Simulation summary

## Mn₂GeSe₅ [No. 147]
r²SCAN+rVV10 results
magnetic moment: 0.88 Bohr magnetons per atom

## Sc2GeSe5 [P-1]
r²SCAN+rVV10 results
magnetic moment: 0.00 Bohr magnetons per atom

## Bi₂PoTeSe [No. 10]
r²SCAN+D4 results
magnetic moment: 0.00 Bohr magnetons per atom

## Mn₃Ni₂Be₂₀Al₅ [No. 5]
r²SCAN results
remark: the magnetic order is undecided
magnetic moment: 0.10 Bohr magnetons per atom

## ZnNiZrO₅ [No. 9]
r²SCAN+U results
magnetic moment: 0.00 Bohr magnetons per atom

## PtSiO₄ [No. 162]
r²SCAN results
magnetic moment: 0.00 Bohr magnetons per atom

## Cr₂Si [No. 140]
r²SCAN results
remark: the magnetic order is undecided
magnetic moment: 0.20 Bohr magnetons per atom

## Ca₂Os₂O₇ [No. 5]
r²SCAN results
magnetic moment: 0.00 Bohr magnetons per atom